HSE06 gives Ag2CdGeTe4 (space group I-4, #82) an energy of formation of -0.27 eV per atom. r2SCAN+rVV10 gives CaNi4Zn (space group Cmmm) an energy of formation of -0.15 eV per atom. r2SCAN+U gives a neutral vanadium-site vacancy in Lu2O7V2 (space group P-1, #2) (V-rich regime) a defect formation energy of 5.50 eV. r2SCAN, against HSE06's band edges predicts that Ge on Te's site in Ag2CdSiTeS3 (space group Cm) has a defect's acceptor level, above the valence-band top of 1.10 eV, a defect's deepest level, from the nearer band edge of 0.39 eV, a peak of the defect's emission of 0.78 eV and a defect's classical barrier to capture of 0.47 eV. a learned potential, on slabs that it relaxed and DFT didn't predicts that FeSi3Zr3 (space group C2/m, #12) has a mean surface energy of the equilibrium shape, from slabs that a learned potential relaxed and DFT didn't of 2.30 J/m², a share of the equilibrium shape on its main form of face, from slabs that a learned potential relaxed and DFT didn't of 11.9 %, a flatness of the equilibrium shape, from slabs that a learned potential relaxed and DFT didn't of 1.02, an elongation of the equilibrium shape, from slabs that a learned potential relaxed and DFT didn't of 1.06 and a sphericity of the equilibrium shape, from slabs that a learned potential relaxed and DFT didn't of 0.96. r2SCAN+rVV10 gives the (110) surface of AgTb2Zn (space group P4/mmm, #123) a work function of 3.50 eV. r2SCAN+rVV10 gives Al2GaGePr2 (space group Pmm2, #25) a shear modulus of 59 GPa and a Young's modulus of 141 GPa. r2SCAN predicts that BC3Sc3 (space group C2/m, #12) has a density of 3.50 g/cm³, an energy above competing phases of -5 meV/atom, a cohesive energy of 6.55 eV/atom and a states at Fermi level of 0.20 per eV per atom.